## BaAu3P [Cmcm]
r2SCAN results
plasma energy ħω_p: 3.24 eV
Fermi velocity v_F (rms): 4.70 ×10⁵ m/s
resistivity–mean free path product (ρλ): 23.2 ×10⁻¹⁶ Ω m²
plasma frequency along the direction where it is lowest: 3.09 eV
largest intraband plasma frequency: 3.44 eV
ρλ along the most favorable axis: 19.8 ×10⁻¹⁶ Ω m²

## Sr₂ZnSbO₆ [P2₁/c, No. 14]
r2SCAN results
Sr 4d PDOS at E_F (states/eV/Sr atom): 0.038
Zn 3d PDOS at E_F (states/eV/Zn atom): 0.32
Sb 5s PDOS at E_F (states/eV/Sb atom): 0.002
Sb 5p PDOS at E_F (states/eV/Sb atom): 0.012
O 2p PDOS at E_F (states/eV/O atom): 0.80

## Li₂PaUN₄ [I-4m2, No. 119]
r2SCAN results
effective density of states in the valence band at 300 K: 8.6e+19 per cm³
energy offset ΔE to the next same-spin valence band: 2.03 eV
energy spacing ΔE between the α- and β-spin valence-band tops: 1.12 eV

## MgIn(BO₃)₂ [R-3, No. 148]
r2SCAN results
μ_O: 0.11 μB

## NiFeV₄O₁₂ [C2, No. 5]
r2SCAN+U shifted to the HSE06 gap results
calculated offset of the absorption onset above the band gap: 0.05 eV
direct absorption onset at α = 10 μm⁻¹: 3.40 eV
α_direct at λ = 589 nm: 2.4 per μm
η_max of an ideal 0.5 μm thick solar cell (direct transitions only): 21.5 %

## CuPu₃S₆ [Cmc2₁, No. 36]
r2SCAN results
Cu–S nearest-neighbor distance: 2.30 angstrom
Pu–S nearest-neighbor distance: 2.71 angstrom

## Ba8Pt4Ag [Cm]
r2SCAN results
barium 5p occupation number per atom: 6.0
centroid of the occupied Ba 5p PDOS (E_F = 0): -14.16 eV
platinum 5d occupation number per atom: 9.5
centroid of the occupied Pt 5d PDOS (E_F = 0): -2.92 eV
silver 4d occupation number per atom: 9.9
centroid of the occupied Ag 4d PDOS (E_F = 0): -4.52 eV

## LaCoGa₄ [Pmma, No. 51]
r2SCAN results
average interband dielectric loss factor ε″ over the 800–2500 nm band: 34